Crystal & System & Method & Remark & O K-edge absorption threshold (taken at a cross-section of 0.25 Mb) [eV] & Absorption-weighted mean photon energy ⟨E⟩ at the O K edge from 528 to 548 eV [eV] & Energy of the 1st of 4 peaks in the oxygen K-edge X-ray absorption spectrum [eV] & E$_{peak}$ (O K-edge XAS, 2nd of 4 peaks) [eV] & Oxygen K-edge NEXAFS peak position (3rd peak out of 4) [eV] & Location of the 4th of 4 maxima in the O K-edge absorption cross-section [eV] \\
\hline
InGaZnO$_4$ quenched into the amorphous state at 270 K ps⁻¹ & O atom (of a hydroxyl; neighbours Zn at 1.97 Å (which has 5 O), In at 2.13 Å (6 O); H at 0.984 Å; 0.98 Å from the defect) at interstitial H (charge +1; as a hydroxyl; nearest metals Zn at 2.3 Å, In at 2.6 Å, Ga at 2.6 Å, Zn at 2.7 Å and In at 3.0 Å), 1 eV broadening, energy scale calibrated to ZnO's measured peak & LAK with a full core hole on r2SCAN geometries & such values missed their lab check; a learned potential made the glass & 532.79 & 539.50 & 535.0 & 537.2 & 539.0 & 545.7 \\